crystal; case; functional; calculated minimum vertical band gap [eV]; E_strain [meV/atom]; ⟨σ_∥⟩ (tension positive) [GPa]; observed
ordered inverse spinel dizinc titanate; +1.5% biaxial strain in the (001) plane; HSE; 4.287; 2.559; 2.977; unstrained Zn2TiO4 (cubic inverse spinel, Fd-3m): optical gap 3.44 eV (direct Tauc plot, phase assigned within multiphase powder, diffuse reflectance Tauc plot)